Relaxed structures from a DFT study of interstitial H near the interface of Al2O3 on Ge(001)

They can include metastable forms and reference structures, such as a clean host or a free molecule. Learned potentials proposed many of the starting structures, and made any amorphous part.

A periodic cell (Al52Ge96H5O90, charge +1), relaxed in r2SCAN:
243
Lattice="11.3521 0 0 0 11.3521 0 0.9681 0.4424 29.8057" pbc="T T T"
O 8.524 8.742 0.087
Ge 5.026 10.564 0.422
Ge 2.067 1.958 0.517
Ge 4.401 4.227 0.475
Ge 7.481 1.419 0.684
Ge 10.602 4.87 0.731
Ge 1.081 6.535 0.81
Ge 7.465 7.437 0.833
Ge 9.883 9.704 0.874
Ge 3.363 0.315 1.887
Ge 5.982 2.931 1.914
Ge 0.31 3.031 1.919
Ge 3.088 5.737 1.95
Ge 5.841 8.794 1.98
Ge 8.859 5.847 2.101
Ge 0.25 8.468 2.069
Ge 8.783 0.062 2.185
Ge 1.771 10.113 3.216
Ge 4.482 7.245 3.332
Ge 10.3 1.545 3.384
Ge 7.354 4.398 3.369
Ge 4.65 1.586 3.498
Ge 1.777 4.301 3.462
Ge 7.351 9.994 3.538
Ge 10.203 7.223 3.621
Ge 0.381 0.126 4.774
Ge 8.821 2.963 4.78
Ge 5.951 5.843 4.78
Ge 3.1 8.673 4.761
Ge 6.001 0.121 4.907
Ge 3.179 2.937 4.902
Ge 0.334 5.738 4.868
Ge 8.787 8.639 4.971
Ge 1.72 7.23 6.238
Ge 4.544 10.038 6.239
Ge 10.274 10.094 6.249
Ge 1.756 1.507 6.285
Ge 7.441 1.55 6.273
Ge 10.242 4.344 6.252
Ge 4.579 4.415 6.255
Ge 7.365 7.186 6.303
Ge 8.865 0.139 7.693
Ge 0.309 2.938 7.673
Ge 6.001 2.977 7.663
Ge 3.153 5.821 7.668
Ge 8.829 5.762 7.668
Ge 0.297 8.632 7.663
Ge 5.957 8.637 7.68
Ge 3.17 11.44 7.686
Ge 4.596 1.526 9.092
Ge 10.269 1.544 9.123
Ge 1.737 4.375 9.092
Ge 7.432 4.355 9.093
Ge 4.562 7.222 9.101
Ge 10.236 7.192 9.095
Ge 1.736 10.032 9.067
Ge 7.413 10.047 9.09
Ge 3.144 2.918 10.508
Ge 8.828 2.942 10.527
Ge 6.018 5.8 10.462
Ge 11.675 5.793 10.533
Ge 3.121 8.624 10.494
Ge 8.805 8.598 10.516
Ge 0.367 11.469 10.481
Ge 6.037 11.49 10.535
Ge 4.615 4.364 11.835
Ge 10.285 10.054 11.832
Ge 10.251 4.344 11.937
Ge 4.534 10.061 11.867
Ge 1.74 1.494 11.987
Ge 7.461 1.544 12.01
Ge 1.729 7.245 11.968
Ge 7.377 7.171 11.965
Ge 3.213 5.753 13.243
Ge 5.883 8.63 13.286
Ge 11.645 8.729 13.348
Ge 8.974 11.422 13.332
Ge 11.608 2.873 13.392
Ge 5.989 3.022 13.35
Ge 8.834 5.732 13.369
Ge 3.191 11.419 13.407
Ge 1.814 4.308 14.618
Ge 7.402 10.026 14.564
Ge 10.218 7.277 14.696
Ge 4.697 1.479 14.767
Ge 4.532 7.146 14.756
Ge 7.53 4.225 14.874
Ge 1.72 10.078 14.899
Ge 10.35 1.405 14.987
Ge 11.787 5.857 15.844
Ge 6.601 0.478 15.928
Ge 6.316 6.006 16.019
Ge 8.584 8.544 16.041
Ge 3.064 2.789 16.104
Ge 8.396 2.247 16.18
Ge 2.825 8.295 16.16
Ge 0.685 0.344 16.558
O 7.481 7.222 16.701
O 1.516 7.03 16.844
H 11.066 5.144 17.001
O 1.753 1.873 17.086
H 5.476 2.395 17.246
O 6.042 3.164 17.389
O 9.08 9.52 17.373
H 6.199 11.504 17.354
O 3.562 9.143 17.462
O 3.459 3.596 17.663
O 5.741 5.877 17.735
O 8.659 2.389 17.996
O 11.661 11.012 18.087
O 6.442 9.169 18.184
Al 5.098 4.337 18.465
Al 1.795 3.162 18.591
Al 0.966 6.784 18.608
Al 6.573 7.379 18.56
Al 4.754 9.195 18.694
Al 7.028 2.474 18.942
O 1.619 5.104 18.865
O 11.368 3.076 18.963
Al 8.337 9.395 18.988
O 5.792 1.278 19.1
O 1.255 8.356 19.183
O 10.715 6.244 19.331
O 8.111 7.608 19.4
Al 11.674 9.797 19.397
Al 9.843 2.241 19.546
O 5.025 7.698 19.584
O 6.528 4.002 19.682
O 10.038 9.187 19.837
O 4.283 4.821 19.905
O 4.428 10.439 19.907
Al 11.175 4.616 20.029
O 7.684 10.691 20.019
O 2.442 3.025 20.245
Al 6 11.331 20.173
O 8.081 1.952 20.308
Al 9.754 7.461 20.342
Al 2.626 4.943 20.401
O 10.218 0.721 20.555
O 9.745 3.769 20.674
O 1.33 10.725 20.693
O 2.897 6.609 21.103
Al 3.073 10.502 21.086
Al 5.603 4.44 21.165
O 0.996 4.994 21.326
Al 4.482 7.508 21.275
Al 8.468 0.337 21.361
Al 8.395 3.148 21.611
Al 11.576 0.456 21.656
O 5.619 6.145 21.708
O 11.129 7.42 21.73
O 8.747 6.972 21.816
Al 2.69 2.387 21.885
O 6.272 11.625 21.927
O 3.437 0.672 22.007
Al 1.348 6.654 21.957
O 3.497 9.016 21.993
O 4.562 3.285 22.068
O 6.237 8.533 22.106
O 0.934 1.904 22.328
O 7.227 4.229 22.324
Al 7.045 6.992 22.287
O 8.775 1.695 22.565
O 8.466 10.359 22.684
Al 4.923 0.651 23.027
Al 9.999 7.112 23.067
Al 6.756 9.852 23.143
O 11.243 10.895 23.153
O 2.552 3.268 23.49
O 1.688 6.74 23.613
Al 3.849 9.101 23.749
Al 4.274 3.468 23.82
O 5.117 10.414 23.815
O 7.379 6.449 23.953
Al 9.737 10.261 23.982
Al 0.87 2.705 24.055
Al 7.088 4.596 24.103
O 10.359 5.794 24.234
O 9.959 8.465 24.186
O 4.813 1.84 24.316
Al 8.839 1.846 24.286
O 10.267 2.906 24.425
O 4.434 7.626 24.367
O 5.282 4.79 24.514
O 7.351 2.778 24.574
O 2.58 10.033 24.633
Al 1.03 10.919 24.556
Al 12.105 5.933 24.737
O 7.116 9.121 24.854
O 1.297 1.241 25.049
O 9.002 11.582 24.998
O 0.853 4.246 25.184
Al 9.913 4.409 25.401
Al 4.882 6.364 25.429
Al 7.633 7.466 25.384
O 11.197 10.072 25.579
O 8.134 4.727 25.679
Al 10.701 8.262 25.949
Al 5.154 1.475 26.058
O 11.994 6.979 26.159
O 6.56 11.737 26.192
Al 7.281 3.255 26.34
Al 6.411 9.979 26.298
O 9.032 7.639 26.424
Al 3.225 10.146 26.367
O 3.706 0.578 26.457
O 6.322 6.888 26.471
O 2.754 3.096 26.644
O 3.753 5.883 26.704
Al 8.377 11.689 26.745
Al 2.109 1.443 26.754
O 5.627 2.994 26.819
O 8.488 2.159 26.927
Al 0.902 3.842 26.962
O 2.74 8.507 26.964
O 4.861 9.599 26.957
O 10.437 4.059 27.053
O 1.677 10.973 27.224
Al 2.132 6.831 27.273
O 7.906 9.967 27.34
Al 11.25 10.58 27.438
O 11.927 2.17 27.491
Al 3.469 4.343 27.598
O 9.97 11.753 27.578
O 10.7 8.916 27.66
Al 10.129 2.282 27.77
O 1.776 5.083 27.87
Al 8.972 8.668 27.959
Al 6.387 6.823 28.28
Al 3.872 8.613 28.434
O 6.24 5.183 28.868
O 7.994 7.454 28.907
H 5.55 10.514 28.878
O 2.604 1.361 28.988
O 2.546 7.322 28.974
Al 2.125 11.041 28.993
O 5.241 7.79 29.071
H 10.981 5.035 29.169
O 11.761 10.798 29.306
O 9.613 2.6 29.441
O 3.959 3.767 29.361
O 3.288 9.921 29.456
O 7.325 0.739 29.665

A periodic cell (Al52Ge96H5O90, net moment 1 μB), relaxed in r2SCAN:
243
Lattice="11.3521 0 0 0 11.3521 0 0.9681 0.4424 29.8057" pbc="T T T"
O 8.523 8.751 0.083
Ge 5.019 10.575 0.418
Ge 2.062 1.959 0.521
Ge 4.399 4.233 0.477
Ge 7.481 1.428 0.682
Ge 10.595 4.884 0.727
Ge 1.077 6.547 0.808
Ge 7.463 7.448 0.829
Ge 9.879 9.712 0.873
Ge 3.359 0.325 1.893
Ge 5.981 2.944 1.916
Ge 0.303 3.044 1.916
Ge 3.083 5.75 1.95
Ge 5.835 8.807 1.975
Ge 8.854 5.861 2.101
Ge 0.246 8.48 2.072
Ge 8.781 0.074 2.187
Ge 1.761 10.132 3.218
Ge 4.471 7.265 3.329
Ge 10.289 1.566 3.384
Ge 7.345 4.419 3.369
Ge 4.643 1.605 3.498
Ge 1.766 4.32 3.459
Ge 7.341 10.012 3.535
Ge 10.193 7.241 3.62
Ge 0.37 0.149 4.778
Ge 8.81 2.988 4.785
Ge 5.939 5.866 4.781
Ge 3.091 8.695 4.764
Ge 5.993 0.143 4.91
Ge 3.17 2.961 4.902
Ge 0.323 5.759 4.872
Ge 8.779 8.661 4.973
Ge 1.706 7.257 6.237
Ge 4.529 10.067 6.239
Ge 1.741 1.541 6.282
Ge 7.427 1.576 6.273
Ge 4.567 4.439 6.256
Ge 10.225 4.375 6.256
Ge 7.349 7.216 6.301
Ge 10.26 10.121 6.251
Ge 3.155 0.125 7.688
Ge 8.852 0.17 7.699
Ge 0.291 2.97 7.681
Ge 5.99 3.005 7.673
Ge 3.136 5.846 7.67
Ge 8.812 5.799 7.677
Ge 0.288 8.665 7.671
Ge 5.942 8.668 7.686
Ge 4.572 1.566 9.099
Ge 10.249 1.579 9.13
Ge 1.715 4.41 9.094
Ge 7.42 4.388 9.098
Ge 10.215 7.238 9.099
Ge 4.54 7.254 9.096
Ge 1.72 10.08 9.069
Ge 7.392 10.089 9.091
Ge 0.356 0.166 10.499
Ge 6.013 0.178 10.55
Ge 3.11 2.953 10.526
Ge 5.991 5.825 10.462
Ge 11.65 5.833 10.542
Ge 3.103 8.661 10.496
Ge 8.795 8.662 10.532
Ge 8.822 2.985 10.551
Ge 4.543 4.442 11.837
Ge 7.353 7.216 11.937
Ge 4.514 10.093 11.872
Ge 10.259 10.135 11.856
Ge 1.693 1.554 12.024
Ge 7.432 1.588 12.022
Ge 10.28 4.354 11.963
Ge 1.698 7.3 11.957
Ge 5.927 3.081 13.335
Ge 3.085 5.753 13.278
Ge 8.84 5.792 13.324
Ge 5.877 8.665 13.3
Ge 11.615 8.777 13.358
Ge 3.145 11.44 13.412
Ge 8.999 11.544 13.391
Ge 11.66 2.976 13.523
Ge 7.444 10.053 14.524
Ge 4.66 1.5 14.729
Ge 4.452 7.197 14.711
Ge 10.233 7.272 14.693
Ge 2.033 4.188 14.833
Ge 7.468 4.342 14.78
Ge 1.638 10.159 14.919
Ge 10.178 1.664 15.108
Ge 11.853 5.814 15.777
Ge 6.547 0.458 15.869
Ge 6.231 6.053 15.981
Ge 8.581 8.541 16.025
Ge 2.773 8.349 16.15
Ge 7.955 2.463 16.362
Ge 0.555 0.434 16.603
O 7.425 7.252 16.658
O 1.49 7.078 16.805
Ge 3.619 1.808 16.905
H 11.055 5.219 16.962
O 1.748 1.834 17.18
H 6.108 11.411 17.267
O 6.361 3.077 17.364
O 9.076 9.485 17.376
O 3.571 9.117 17.47
O 5.771 5.816 17.715
H 3.952 0.601 17.771
O 3.648 3.35 17.791
O 8.706 2.302 18.053
O 11.658 10.93 18.079
O 6.464 9.144 18.215
Al 5.245 4.195 18.421
Al 1.817 3.183 18.548
Al 6.583 7.33 18.541
Al 0.979 6.735 18.555
Al 4.768 9.157 18.693
O 1.73 5.09 18.768
Al 7.05 2.373 18.97
O 11.385 3.083 18.972
Al 8.332 9.347 18.986
O 5.783 1.238 19.22
O 1.259 8.286 19.208
O 10.739 6.187 19.317
O 8.126 7.547 19.381
Al 11.684 9.739 19.391
Al 9.862 2.21 19.535
O 5.045 7.655 19.574
O 6.595 3.912 19.729
O 4.369 4.789 19.843
O 10.043 9.139 19.835
O 4.442 10.376 19.93
Al 11.16 4.572 20.045
O 7.704 10.63 20.057
O 2.454 3.021 20.232
Al 6.02 11.256 20.225
O 8.105 1.862 20.343
Al 2.703 4.922 20.326
Al 9.773 7.412 20.321
O 10.261 0.685 20.552
O 9.744 3.723 20.694
O 1.346 10.674 20.695
Al 5.617 4.412 21.142
O 2.952 6.562 21.096
Al 3.083 10.46 21.093
O 1.04 4.977 21.26
Al 4.519 7.477 21.267
Al 8.549 11.643 21.347
Al 8.384 3.093 21.608
Al 11.614 0.425 21.651
O 5.651 6.111 21.709
O 11.15 7.376 21.714
O 8.765 6.952 21.814
Al 2.708 2.385 21.865
Al 1.383 6.619 21.914
O 3.432 0.641 22.016
O 3.504 8.976 22.007
O 6.248 11.501 21.998
O 4.561 3.277 22.061
O 6.237 8.504 22.111
O 0.952 1.882 22.325
O 7.244 4.188 22.343
Al 7.066 6.97 22.286
O 8.8 1.649 22.576
O 8.494 10.323 22.68
Al 4.89 0.588 23.065
Al 10.028 7.09 23.053
Al 6.75 9.861 23.113
O 11.259 10.874 23.155
O 2.563 3.244 23.493
O 1.695 6.706 23.581
Al 4.285 3.447 23.808
Al 3.842 9.052 23.761
O 5.098 10.365 23.877
Al 0.886 2.68 24.048
O 7.388 6.426 23.956
Al 9.748 10.234 23.977
Al 7.103 4.569 24.102
O 10.372 5.771 24.229
O 9.992 8.439 24.181
O 4.817 1.817 24.317
Al 8.855 1.818 24.288
O 10.283 2.879 24.434
O 4.43 7.584 24.387
O 5.297 4.758 24.525
O 7.365 2.745 24.585
O 2.575 10.002 24.639
Al 1.036 10.898 24.557
Al 12.121 5.911 24.72
O 7.132 9.108 24.84
O 9.017 11.554 25.005
O 1.309 1.219 25.051
O 0.866 4.226 25.182
Al 9.927 4.388 25.395
Al 4.901 6.327 25.436
Al 7.642 7.455 25.374
O 11.208 10.053 25.587
O 8.148 4.7 25.679
Al 10.717 8.241 25.943
Al 5.165 1.461 26.059
O 12.014 6.962 26.144
O 6.569 11.722 26.19
Al 7.295 3.23 26.341
Al 6.414 9.963 26.275
O 9.043 7.625 26.416
Al 3.237 10.13 26.363
O 3.715 0.563 26.459
O 6.338 6.872 26.471
O 2.761 3.079 26.652
O 3.77 5.863 26.717
Al 8.386 11.667 26.745
Al 2.116 1.425 26.751
O 5.642 2.974 26.827
O 8.497 2.136 26.939
Al 0.91 3.826 26.959
O 2.753 8.491 26.962
O 4.873 9.587 26.964
O 10.447 4.042 27.052
O 1.689 10.957 27.228
Al 2.144 6.816 27.268
O 7.908 9.949 27.332
Al 11.26 10.559 27.438
O 11.935 2.153 27.491
Al 3.472 4.327 27.605
O 9.979 11.731 27.585
O 10.711 8.892 27.662
Al 10.138 2.264 27.77
O 1.78 5.069 27.869
Al 8.98 8.654 27.947
Al 6.397 6.815 28.278
Al 3.884 8.604 28.43
O 6.247 5.177 28.872
O 8.003 7.449 28.905
H 5.544 10.535 28.869
O 2.61 1.351 28.997
O 2.552 7.313 28.971
Al 2.135 11.03 28.995
O 5.25 7.779 29.073
H 10.976 5.054 29.162
O 11.77 10.787 29.306
O 9.622 2.595 29.441
O 3.962 3.764 29.365
O 3.297 9.908 29.456
O 7.322 0.749 29.667

A periodic cell (Al52Ge96H5O90, net moment 1 μB), relaxed in r2SCAN:
243
Lattice="11.3521 0 0 0 11.3521 0 0.9681 0.4424 29.8057" pbc="T T T"
O 8.528 8.782 0.081
Ge 5.042 10.594 0.42
Ge 2.09 1.976 0.499
Ge 4.42 4.245 0.466
Ge 7.502 1.433 0.703
Ge 10.604 4.895 0.722
Ge 1.085 6.554 0.812
Ge 7.475 7.471 0.836
Ge 9.893 9.733 0.878
Ge 3.368 0.337 1.878
Ge 0.308 3.038 1.884
Ge 5.99 2.953 1.912
Ge 3.094 5.751 1.942
Ge 5.839 8.818 1.974
Ge 8.861 5.871 2.092
Ge 0.252 8.488 2.071
Ge 8.786 0.076 2.205
Ge 1.771 10.144 3.209
Ge 4.478 7.27 3.321
Ge 10.304 1.574 3.377
Ge 1.766 4.312 3.442
Ge 7.352 4.432 3.361
Ge 4.648 1.611 3.493
Ge 7.343 10.011 3.543
Ge 10.197 7.246 3.618
Ge 3.088 8.694 4.742
Ge 0.375 0.151 4.764
Ge 8.811 2.988 4.761
Ge 5.94 5.87 4.77
Ge 5.992 0.146 4.904
Ge 3.167 2.96 4.892
Ge 0.327 5.756 4.855
Ge 8.778 8.66 4.973
Ge 4.563 4.445 6.242
Ge 10.224 4.369 6.24
Ge 1.709 7.259 6.22
Ge 4.524 10.061 6.225
Ge 10.264 10.127 6.239
Ge 1.743 1.534 6.28
Ge 7.432 1.585 6.259
Ge 7.345 7.215 6.301
Ge 5.977 3.002 7.643
Ge 3.126 5.843 7.647
Ge 0.276 8.651 7.64
Ge 8.844 0.168 7.676
Ge 0.287 2.964 7.665
Ge 8.807 5.787 7.657
Ge 5.93 8.668 7.677
Ge 3.151 11.461 7.678
Ge 4.575 1.556 9.076
Ge 10.24 1.571 9.116
Ge 1.711 4.409 9.078
Ge 7.395 4.388 9.078
Ge 4.524 7.246 9.088
Ge 10.212 7.223 9.077
Ge 1.705 10.055 9.053
Ge 7.388 10.092 9.078
Ge 6.007 0.176 10.529
Ge 3.103 2.932 10.478
Ge 8.789 2.977 10.51
Ge 5.976 5.829 10.451
Ge 11.633 5.813 10.517
Ge 3.079 8.644 10.487
Ge 8.764 8.62 10.483
Ge 11.682 11.485 10.469
Ge 4.566 4.38 11.81
Ge 4.504 10.086 11.845
Ge 10.229 10.074 11.811
Ge 10.205 4.373 11.931
Ge 7.339 7.212 11.944
Ge 1.702 1.521 11.967
Ge 7.423 1.598 12.01
Ge 1.669 7.267 11.961
Ge 3.147 5.753 13.214
Ge 8.765 5.759 13.347
Ge 5.84 8.656 13.268
Ge 11.563 8.741 13.344
Ge 8.937 11.464 13.307
Ge 11.538 2.868 13.367
Ge 5.943 3.084 13.362
Ge 3.146 11.434 13.367
Ge 7.318 10.131 14.527
Ge 1.711 4.33 14.588
Ge 4.631 1.516 14.733
Ge 4.462 7.161 14.709
Ge 10.115 7.293 14.711
Ge 7.474 4.319 14.915
Ge 1.662 10.099 14.857
Ge 10.275 1.437 15.004
Ge 6.512 0.584 15.917
Ge 11.657 5.833 15.855
Ge 2.97 2.774 16.015
Ge 6.242 6.125 16.046
Ge 8.489 8.658 16.015
Ge 2.696 8.244 16.065
Ge 8.324 2.329 16.188
Ge 0.648 0.312 16.569
O 7.219 7.514 16.76
O 1.39 7 16.857
H 10.969 5.079 17.005
O 1.74 1.839 17.095
H 6.114 11.307 17.231
O 3.496 9.075 17.351
O 9.024 9.61 17.36
O 3.378 3.632 17.545
O 6.07 3.16 17.624
O 5.681 5.936 17.752
O 8.711 2.433 17.958
O 11.778 10.884 18.099
Al 4.953 4.33 18.213
Al 1.803 3.135 18.574
Al 1.04 6.712 18.639
Al 6.521 7.552 18.617
O 6.207 9.419 18.551
Al 4.452 9.119 18.743
H 5.072 1.169 18.768
Al 7.065 2.477 18.912
O 1.73 5.068 18.875
O 11.407 3.036 19.001
Al 8.66 9.37 19.046
O 5.913 1.057 19.217
O 1.461 8.253 19.267
O 10.782 6.168 19.359
O 8.143 7.657 19.363
Al 11.868 9.703 19.421
Al 9.866 2.187 19.56
O 4.913 7.649 19.597
O 4.442 4.673 19.826
O 10.249 9.041 19.819
O 4.261 10.438 19.878
Al 6.131 10.79 20.009
O 6.887 3.775 20.124
Al 11.175 4.527 20.09
O 7.906 10.566 20.051
O 8.167 1.75 20.159
O 2.528 2.941 20.208
Al 2.753 4.84 20.382
Al 9.832 7.356 20.375
O 10.289 0.691 20.605
O 9.711 3.711 20.656
O 1.363 10.665 20.75
Al 5.65 4.414 21.2
O 2.981 6.465 21.165
Al 3.079 10.482 21.172
Al 8.514 0.339 21.341
O 1.068 4.866 21.324
Al 4.5 7.468 21.332
Al 8.152 3.198 21.384
Al 11.623 0.424 21.687
O 5.643 6.119 21.693
O 8.777 6.948 21.814
O 11.178 7.285 21.763
O 6.236 11.344 21.811
Al 2.712 2.373 21.908
O 3.446 0.658 22.049
Al 1.405 6.505 21.986
O 3.522 8.972 22.03
O 4.53 3.322 22.072
O 6.277 8.475 22.081
O 0.967 1.886 22.337
Al 7.077 6.916 22.314
O 8.552 1.76 22.481
O 7.266 4.301 22.464
O 8.511 10.368 22.695
Al 4.979 0.583 22.973
Al 10.017 7.074 23.096
Al 6.783 9.84 23.085
O 11.276 10.882 23.181
O 2.575 3.228 23.533
O 1.74 6.641 23.638
Al 4.3 3.452 23.836
Al 3.879 9.082 23.785
O 5.146 10.384 23.838
O 7.416 6.461 23.997
Al 9.756 10.262 24.006
Al 0.88 2.681 24.069
O 4.891 1.809 24.249
Al 8.808 1.868 24.183
Al 7.123 4.593 24.19
O 10.001 8.453 24.184
O 10.371 5.774 24.271
O 10.267 2.878 24.39
O 4.471 7.596 24.357
O 5.298 4.779 24.549
O 2.597 10.015 24.644
Al 1.051 10.909 24.585
O 7.366 2.77 24.663
Al 12.114 5.904 24.772
O 7.155 9.135 24.836
O 9.026 11.63 24.974
O 1.303 1.228 25.075
O 0.84 4.212 25.202
Al 9.931 4.362 25.41
Al 4.912 6.354 25.444
Al 7.657 7.496 25.401
O 11.206 10.066 25.595
O 8.162 4.719 25.746
Al 5.188 1.474 26.014
Al 10.726 8.259 25.965
O 6.59 0.396 26.175
O 12.02 6.979 26.169
Al 6.443 9.996 26.276
O 3.733 0.583 26.421
Al 7.298 3.246 26.413
O 9.057 7.661 26.437
Al 3.26 10.149 26.373
O 6.346 6.905 26.479
O 2.768 3.094 26.634
O 3.783 5.883 26.716
Al 8.404 11.717 26.732
Al 2.141 1.438 26.772
O 5.612 2.995 26.816
O 4.898 9.608 26.95
Al 0.926 3.821 26.982
O 2.785 8.497 26.953
O 8.469 2.158 27.064
O 10.458 4.021 27.065
O 1.714 10.962 27.229
Al 2.163 6.824 27.279
O 7.938 9.988 27.323
O 11.964 2.157 27.532
Al 11.281 10.581 27.451
Al 3.508 4.329 27.584
O 10.006 11.755 27.558
O 10.735 8.916 27.679
Al 10.155 2.27 27.81
O 1.803 5.076 27.865
Al 8.998 8.697 27.97
Al 6.416 6.834 28.285
Al 3.894 8.61 28.436
O 6.278 5.189 28.861
O 8.012 7.482 28.908
H 5.57 10.546 28.873
O 2.666 1.359 28.963
O 2.554 7.335 28.973
Al 2.155 11.047 29.003
O 5.258 7.785 29.076
H 10.988 5.088 29.151
O 3.989 3.781 29.341
O 11.786 10.824 29.312
O 9.691 2.583 29.497
O 3.314 9.921 29.451
O 7.35 0.758 29.67
